B20 CoSi (P213, cubic), Cd dopant on a Si site, substituted fraction x = 1/16
functional: PBEsol
remark: doubtful: the moment doesn't fit the electron count, so bands are partly filled on this k-mesh
theoretical gap between filled and empty levels: 0.000 eV

fergusonite TaYO4 (C2/c, monoclinic), Ba dopant on an Y site, substituted fraction x = 1/4
functional: SOGGA11-X
theoretical gap between filled and empty levels: 3.760 eV
net spin moment of the cell: 1 μB
largest spin moment on one atom: 0.460 μB